crystal	symmetry	system	theory	remark	result
polar orthorhombic (Pca21) Hf0.5Zr0.5O2 with Al on 6.25% of the cation sites, compensating vacancies on 1.56% of the O sites and uncompensated vacancies on 1.56% of the O sites	-	stress-free, one quasi-random Hf15Zr15Al2O62 cell, uniform polarization reversal with the polar and spacer layers swapping roles	GGA-PBEsol	the same calculation in r2SCAN+rVV10 missed its lab check; real films switch at far lower fields	forward-switching intrinsic Ec, from the steepest gradient of the energy–polarization path 10.2 MV/cm; homogeneous-switching coercive field from the path's steepest slope, backward 5.6 MV/cm
β-Ga2O3	-	N_i defect, charge +1, spin 1, about Cs symmetry, nucleus: O with 4 Ga at 1.89 to 2.10 Å, 2.81 Å from the atom with the most spin, mean of 2 alike	HSE	-	¹⁷O A_iso -5.02 MHz; electron–nuclear dipolar coupling constant T for ¹⁷O (A∥ = A_iso + 2T) -2.31 MHz; CQ(¹⁷O) -2.66 MHz; asymmetry parameter of the electric-field-gradient (EFG) tensor 0.18; atomic spin population (Voronoi partitioning) 0.025 electrons; s-orbital spin population in the atom's PAW sphere 0.001 electrons
gaseous CH3N(CH3)CH2CHCH2	-	10 Pa in 100 Pa of N2	unimolecular rate theory on ωB97M(2)//PBE0-D3(BJ)	the same calculation in ωB97M-V missed its lab check on main-group rates; faster routes may be missing	log10 of the upper limit to the total single-step unimolecular decomposition rate in s⁻¹ at 100 °C -19.1; log10 of the upper limit to the total single-step unimolecular decomposition rate in s⁻¹ at 200 °C -11.0; log10 of the upper limit to the total single-step unimolecular decomposition rate in s⁻¹ at 300 °C -5.6; log10 of the upper limit to the total single-step unimolecular decomposition rate in s⁻¹ at 400 °C -1.9; conservative (lower-bound) decomposition temperature, total one-step unimolecular rate of 0.01 s⁻¹ 395 °C
gaseous RuMe2⁺	-	quartet, cation of: dimethylruthenium	ωB97X-D3(BJ)	-	Hirshfeld charge on Ru 0.82 e; net charge on each methyl ligand from Hirshfeld population analysis 0.09 e; Hirshfeld spin population on the Ru atom 2.73; Hirshfeld spin density on each methyl ligand 0.13
Au5Ca	F-43m	relaxed using the r2SCAN functional	LAK + Boltzmann transport with a constant mean free path	not checked against measurements	transverse ordinary magnetoresistance Δρ/ρ0 (three-axis mean, B × mean free path = 100 T·nm) 1.9 %; transverse ordinary magnetoresistance Δρ/ρ0 (three-axis mean, B × mean free path = 1000 T·nm) 45 %; orbital Δρ∥/ρ0 averaged over three axes at Bℓ = 100 T·nm 1.4 %; orbital Δρ∥/ρ0 averaged over three axes at Bℓ = 1000 T·nm 30 %
cubic CdS	F-43m	Ti_i defect	r2SCAN with HSE06 band edges	a lower state may be missing; a further charge may be stable	upper limit of the stable charge-state range 4 e; q_min (lowest stable charge state) 1 e
hydroxylated α-Al2O3(0001) termination with 15.3 μ-OH/nm²	-	C atom (bonded to 3 H and O; one of 4 alike) of intact adsorbed Sn(OMe)4, adsorbed at a surface density of 0.73 × 10¹⁴ per cm²	r2SCAN ΔSCF on r2SCAN+rVV10 geometries	not checked against measurements	core-level C 1s binding-energy shift (relative to C bonded to 3 H and O in gaseous Sn(OMe)4) -1.52 eV; initial-state part of the C 1s shift (relative to C bonded to 3 H and O in gaseous Sn(OMe)4) -0.61 eV; final-state (screening) part of the C 1s shift (relative to C bonded to 3 H and O in gaseous Sn(OMe)4) -0.91 eV
β-Si3N4	P6_3/m	C_Si defect, defect charge q = 0, n_def = 1 × 10^20 cm^-3, orientation-averaged	r2SCAN + T-matrix and Boltzmann transport	this method missed its lab check; this method makes the pure crystal's conductivity far too high	thermal resistivity increment ΔW (300 K) 1.4 m K/kW
surface-hydroxylated m-HfO2(-111) (2.3 OH_t and 2.3 OH_br per nm²)	-	Hf atom (in HfI2; bonded to 2 I, and to 3 O of the surface) of the adsorbed product of the step O-H* + O-HfI3* → (O)2HfI2* + HI (earlier: HfI4 binds at O-H and loses I as HI), adsorbed at a surface density of 0.76 × 10¹⁴ per cm²	HSE06 ΔSCF on r2SCAN+rVV10 geometries	its lab check passed, but had no case like this; its calibration, in a metal, may not carry over; the product may have lower forms; less sure for a transition metal in a compound	Hf 4f7/2 core-level binding energy (CLBE, from the surface's pre-adsorption vacuum level, aligned to one measured peak) 21.07 eV
Rh2KAs2	I4/mmm	relaxed using the r2SCAN functional	LAK	-	Sharvin conductance per unit area through the (001) plane 0.100 ×10¹⁵ S/m²; Sharvin conductance per unit area through the (100) plane 0.374 ×10¹⁵ S/m²; Sharvin conductance per unit area through the (110) plane 0.361 ×10¹⁵ S/m²; Sharvin conductance per unit area through the (101) plane 0.360 ×10¹⁵ S/m²; Sharvin conductance per unit area through the (111) plane 0.354 ×10¹⁵ S/m²
gaseous MnMe(CO)3⁺	-	sextet, cation of: tricarbonyl(methyl)manganese	ωB97X-D3(BJ)	a ground state's spin is unsure	Hirshfeld charge on Mn 0.45 e; charge on the methyl ligand from Hirshfeld population analysis -0.15 e; q_Hirshfeld per CO ligand 0.23 e; Hirshfeld spin population on the Mn atom 4.60; sum of Hirshfeld atomic spin populations over the methyl ligand 0.13; Hirshfeld spin population on each CO ligand 0.09
perovskite-type KTaO3	-	biaxially strained (001) film, ε = +3%, Amm2 structure, pseudocubic axes apc ≤ bpc	r2SCAN+rVV10	not checked against measurements; the soft mode is very sensitive to the pseudopotentials	ionic polarization P_ion (nominal charges) 25.8 μC/cm²